Simulation summary

melt-quenched amorphous InGaZnO4 (quench rate 270 K/ps), O atom (neighbours Zn at 1.98 Å (which has 4 O), Zn at 1.99 Å (5 O), In at 2.04 Å (4 O), Zn at 2.18 Å (4 O); 3.21 Å from the defect) at an O vacancy (charge +2; the missing O was bonded to 2 In and 1 Ga; nearest metals Ga at 1.9 Å, In at 2.4 Å, In at 2.6 Å, Ga at 3.5 Å and Ga at 3.5 Å) by LAK on r²SCAN geometries (remark: such values missed their lab check; a learned potential made the glass) => electric quadrupole coupling constant C_Q of the O-17 nucleus -3.52 MHz, ηQ 0.67
gas-phase dissociative attachment (e + Mo(OAc)3 → OAc⁻ + Mo(OAc)2) by ωB97M-V//ωB97X-D3(BJ) (remark: not checked against measurements) => thermochemical threshold Eth(0 K) 1.06 eV
interstitial H near the interface of amorphous HfO2 on amorphous In2O3, 3.0 Å into the amorphous HfO2 from interface 2, bonded to 1 O at charge +1, bonded to 3 Hf at charge -1, Fermi level at the VBM of amorphous In2O3, against H2 molecules by HISS (remark: one site in one model; not checked against measurements) => formation energy of the +1 charge state -3.26 eV
non-crystalline Si3N4 with areal densities of 4.3 fluorine atoms/nm² and 4.3 NH groups/nm², etch step (*N)2SiF2 + HCl(g) → (*N)SiClF2 + *NH (HCl breaking the Si-N back bond; once the site has reacted with 1 HF), at the Si that starts bonded to F at 1.58, F at 1.58, N at 1.72 and N at 1.74 Å, whose 1.72 Å bond breaks, 1.16 nm² cell by r²SCAN+rVV10 (remark: not checked against measurements; its edge-sharing tetrahedra may be unusually reactive; one patch of a glass that a learned potential made; one site of one small amorphous model; the surface is metastable, as it has a lower form) => E_rxn (product minus isolated reactants) -0.31 eV
the gas-phase dissociation H2NO⁺ → NH2⁺ + O by ωB97M-V//ωB97X-D3(BJ) (remark: not checked against measurements) => 0 K dissociation energy 5.84 eV
the gas-phase reaction CH2CHCHCCH2 → CH2CHCHCCH + H by ωB97M(2)//PBE0-D3(BJ) => enthalpy of reaction at 298 K 349.6 kJ/mol
rutile-type TiO2 with 4 Te substituted for Ti per 8 formula units, one quasi-random cell, stress-free, space group P1, the ideal rutile cell's axes a ≤ b by PBEsol on r²SCAN+rVV10 geometries (remark: not checked against measurements; functionals give different forms of the rutile cell) => average oxygen Born charge along a -2.69 e, ⟨Z*bb⟩ of O -2.67 e, average c-axis Born charge of oxygen -2.98 e
4H-SiC (#186), C_{Si}–H_{i}, in its lowest form at each charge by r2SCAN (remark: its two charges lie on unlike sites or axes; not checked against measurements) => (+1/0) donor level above the valence band 1.07 eV, shift per unit pressure of the (+1/0) defect level measured from the valence band edge, ET − EV 5 meV/GPa, pressure coefficient of EC − ε(+1/0) -2 meV/GPa
CaF2 (Fm-3m), La on Ca's site, charge +1, atom: F with 1 La at 2.39 Å and 3 Ca at 2.40 Å, 2.4 Å from the defect by HSE06 ΔSCF on r²SCAN geometries (remark: such values missed their lab check, which had only other elements) => change in fluorine 1s binding energy from its perfect-crystal value 1.01 eV
the gas-phase dissociative electron attachment e⁻ + GeH2(PH3) → GeH(PH3)⁻ + H by r²SCAN-D4//ωB97X-D3(BJ) (remark: not checked against measurements; a ground state's spin is unsure) => thermochemical threshold Eth(0 K) 2.22 eV
gas-phase ion-pair formation e⁻ + Ta(OEt)3 → Ta(OEt)2⁺ + OEt⁻ + e⁻ by r²SCAN-D4//ωB97X-D3(BJ) (remark: not checked against measurements; a ground state's spin is unsure) => thermochemical threshold Eth(0 K) 9.46 eV
gaseous OsBr3, name: osmium tribromide by r²SCAN-D4//ωB97X-D3(BJ) (remark: not checked against measurements) => vertical ionization potential 8.64 eV, adiabatic ionization energy 8.20 eV, vertical electron affinity (VEA) 2.50 eV, electron affinity (adiabatic) 2.82 eV, VDE (anion) 3.43 eV
TS1 (GaCl2(H2O)-AsH2 + HCl, Ga–As cleavage, GaAs cluster model, aq.), 3 further explicit waters, etchant at 1 mol/L, its parts already together, a path on which the metal first binds the new group; at this point: Ga-Cl forms by ωB97M-V/SMD//B3LYP-D4 => bond order (Wiberg) of the Ga–As linkage to the departing fragment 0.97, IAO-derived charge of the gallium center 0.64 e, IAO charge on the leaving As -0.08 e, Wiberg bond index (WBI) for the incipient Ga–Cl bond 0.40
gaseous CoOF, name: fluorooxocobalt by B2GP-PLYP-D3(BJ)//ωB97X-D3(BJ) (remark: not checked against measurements; the double hybrid and the other functionals disagree) => vertical ionization potential 12.31 eV
surface reaction CF2O_ads → CFO_ads + F_ads on single-crystal Ir(211) by RPBE//rev-vdW-DF2 => ETS − EIS, with the adsorbed reactant as initial state 0.38 eV, ETS relative to the gas-phase reactant -0.05 eV
Si-doped t-ZrO2 (P42/nmc) at 6.25% of cation sites, with dopants filling successive neighbouring cation planes perpendicular to the polar-phase b axis, stress-free, Zr30Si2O64 cell by LDA (remark: the same calculation in r2SCAN+rVV10 missed its lab check) => mean static dielectric constant at fixed strain 31.6, smallest eigenvalue of the static εr tensor at zero strain change 28.3, second-largest principal static permittivity at constant strain 28.3, maximum principal static dielectric constant, strain-clamped 38.3
the gas-phase reaction TaCl4I → TaCl4 + I by PBE0-D3(BJ) => Ta-I bond distance to the departing ligand in the reactant complex 2.639 Å, sum of Wiberg-Mayer bond orders to the leaving ligand 1.15, relaxed force constant of the breaking bond 153 N/m, net Bader charge on the leaving group in the reactant -0.36 e, electronic dissociation energy to unrelaxed fragments 326 kJ/mol
gaseous Mo(EtCp)(CO)(NO)⁻, doublet, anion of: carbonyl(ethylcyclopentadienyl)(nitrosyl)molybdenum by ωB97X-D3(BJ) => unpaired spin population on the carbon monoxide ligand from Hirshfeld analysis 0.02, Hirshfeld spin population on the nitrosyl ligand -0.10
Sn at the grain boundary of a Σ3 (110) twist bicrystal of bcc Mo, substituting for Mo, 2.37 solute atoms per nm² by PBEsol + Landauer transport (remark: the same calculation in r2SCAN missed its lab check on pure metals' clean boundaries; may not be converged) => solute contribution to the specific grain boundary resistance 0.236 fΩ m², resistance–area product (RA) 0.977 fΩ m², mean electron reflectivity 53.9 %, Landauer conductance per unit cross-sectional area 0.5519 ×10¹⁵ S/m²
intact N2 molecule in the interstitial space of amorphous In–Ga–Zn oxide (In/Ga/Zn = 3/1/2), at a site beside a void where it rests at charge 0 as an N2 molecule, with N bonded to no metal, and N bonded to In at 2.47 Å, Fermi level at the conduction band minimum, against N2 gas by HSE06 (relaxed in HSE06) (remark: a learned potential made the glass; not checked against measurements; without dispersion; one site in one model) => energy required to form the defect in charge state 0 2.39 eV
t-Hf0.5Zr0.5O2 (space group P42/nmc) co-doped with 6.25% Gd and 6.25% Ga on cation sites plus 3.12% compensating V_O per O site, stress-free, one quasi-random Hf14Zr14Gd2Ga2O62 cell by r²SCAN+rVV10 => mean Z* of Gd 4.04 e, mean Z* of Hf 5.22 e, mean Z* of Zr 5.32 e, mean Z* of Ga 3.25 e, mean Z* of O -2.62 e
amorphous SiO2 with 4.1 OH per nm², reaction C3H9OSi* + H* → C3H10OSi at a full inhibitor layer of (dimethylamino)trimethylsilane (bound by SiMe3(NMe2) + H* → SiC3H9* + C2H7N; 2.8 per nm²), 1.45 nm² cell by optB88-vdW//r²SCAN+rVV10 (remark: r2SCAN+rVV10 missed its lab check on layers' densities and losses; a lower path may exist; an unconfirmed saddle; one patch of a glass that a learned potential made; the slab has a lower form) => energy barrier 1.46 eV
AlN (wurtzite), Mg content 16.7% and Hf content 16.7% of cation sites, stress-free, one quasi-random Al32Mg8Hf8N48 cell, single domain by r2SCAN (remark: not checked against measurements) => e33 2.27 C/m2, e31 -0.65 C/m2, e15 -0.27 C/m2, e31,eff of a substrate-clamped thin film -1.81 C/m2
cubic Y2O3 (#206), Zr_{Y}, in its lowest form at each charge by DD-r²SCAN (remark: not checked against measurements) => ΔV_rel (q = +1, EF = EV) -7.3 Å³, trace of the relaxation volume tensor for q = +1, EF at the CBM -2.7 Å³, (dE_f/dε_∥)_min over orientations, (001) biaxial strain, tension positive, q = +1, EF = E_VBM 68 meV/%, maximum dE_f/dε over defect orientations for biaxial tensile strain in the (001) plane, q = +1, EF at the VBM 74 meV/%, lowest slope of formation energy vs. tensile strain among defect orientations, uniaxial stress along [110], charge +1, Fermi level at the valence band maximum 14 meV/%, maximum strain derivative of the defect formation energy over orientations, uniaxial tension along [110], charge state +1, Fermi level at the VBM 41 meV/%
transition state for gas-phase ligand exchange between WCl6 and BH3 to give WHCl5 and BH2Cl, singlet path, step 1 of 2 by ωB97X-V => imaginary-mode wavenumber (magnitude) 184 cm^-1, net charge of the first reactant fragment from Hirshfeld population analysis 0.30 e
isolated AlN(0001) slab of 4 cation planes built from the P6_3mc wurtzite phase, 2×2 cell, with 3 × (OH⁻ added on the positive face and H⁺ added on the negative face) per 33 Å² cell by LDA on r²SCAN+rVV10 geometries (remark: not checked against measurements; rough, as the bare film leaves this phase) => total-energy change per pair of compensating surface charges, relative to the bare film, with H2O consumed (negative if favored) -3.460 eV
dissociative ionization of gas-phase NOI by electron impact to give NO⁺ + I + 2e⁻ by ωB97M-V//ωB97X-D3(BJ) (remark: not checked against measurements) => thermochemical threshold Eth(0 K) 9.77 eV
a bilayer of GaSe-type In2SSe (Se-In-In-S from the bottom) on InSe in AbbA BaaB stacking, sites lettered from the bottom, anions in capitals, strained to a common lattice by HSE06-D3(BJ) on r²SCAN+rVV10 geometries (remark: not checked against measurements) => potential step (top vacuum minus bottom vacuum) -182.2 mV
bare (-111) surface of the monoclinic polymorph of ZrO2, ordered monolayer of the amine C18H39N (R-NH2 → RNH2*, R = octadecyl) by rev-vdW-DF2 (remark: this kind of calculation missed its lab check) => more stable of the coverages 2.25 and 4.51 by energy per molecule 2.25 molecules/nm²
gas-phase reaction SiH2Br2 + HF → SiHFBr2 + H2 by transition-state theory on ωB97M(2)//PBE0-D3(BJ) (remark: not checked against measurements; the barrier from the reactants' complex may be much higher) => log10 of the effective first-order rate constant in s⁻¹ for 100 Pa of coreactant at 200 °C -11.5, log10 of the effective first-order rate constant in s⁻¹ for 100 Pa of coreactant at 300 °C -8.9, log10 of the effective first-order rate constant in s⁻¹ for 100 Pa of coreactant at 400 °C -7.1
gaseous GaF(NH2)⁺, cation of: amidofluorogallium by ωB97M-V//ωB97X-D3(BJ) => spin multiplicity of the ground state 1
amorphous 4:2:3 indium-gallium-zinc oxide, H atom (of a hydroxyl; nearest O at 0.970 and 1.98 Å; its O has Zn at 1.96 Å (which has 3 O), In at 2.08 Å (6 O)) at an O vacancy holding two H (charge +2; as one H on metal and a hydroxyl; the missing O was bonded to 3 In and 1 Zn; nearest metals In at 2.0 Å, Zn at 2.1 Å, In at 2.3 Å, In at 2.7 Å and Ga at 3.1 Å) by LAK on r²SCAN geometries (remark: such values missed their lab check, which had only other elements; a learned potential made the glass) => ²H NMR quadrupolar coupling parameter C_Q 0.279 MHz, ηQ 0.08